Simulation summary

Calculations on thermal ALD of Mo on Mo(111) from MoCp(CO)2(NO), then N2H4 (doses: 10 Pa for 2 s then 100 Pa for 10 s, with 5 s purges) with a mean-field microkinetic model on RPBE//rev-vdW-DF2 (worse than guessing on published processes) (remark: this model missed its lab check; the precursor already loosens a ligand as it lands; the model has no sink for the precursor's carbon, so any that stays limits growth; saturation is unsure, as dense layers rebuild the surface; no growth of Mo, with solid Mo2C favoured; that may be false, as this functional puts deposition too far uphill) yield a net Mo growth per cycle (200 °C) of 0.00 atoms/nm², a net Mo growth per cycle (300 °C) of 0.00 atoms/nm² and a net Mo growth per cycle (400 °C) of 0.011 atoms/nm². With a mean-field microkinetic model on r2SCAN+rVV10//rev-vdW-DF2 (worse than guessing on published processes), we obtain for thermal ALD of MoSi2 on Si-terminated tetragonal MoSi2(112) from MoO2Cl2, then SiH3N(CH3)2 (doses: 10 Pa for 2 s then 100 Pa for 10 s, with 5 s purges) (remark: this model missed its lab check; some by-products' volatility is assumed; saturation is unsure, as dense layers rebuild the surface; no growth of MoSi2, with solid SiO2 favoured; that may be false, as this functional puts deposition too far uphill) a net Mo growth per cycle (100 °C) of 0.012 atoms/nm² and a net Si growth per cycle (100 °C) of 0.00 atoms/nm².